First-principles data

Calculations on B migration by the interstitial mechanism in TaN [P-62m] (at rest B takes a site of N and pushes that atom out, at the highest saddle for diffusion in three dimensions, B next to 1 N, host N displaced off the lattice sites) with DFT-r2SCAN yield a shortest B-N interatomic distance of 1.33 angstrom and an off-center displacement of B from the vacancy at the nearest ideal N site of 0.77 angstrom.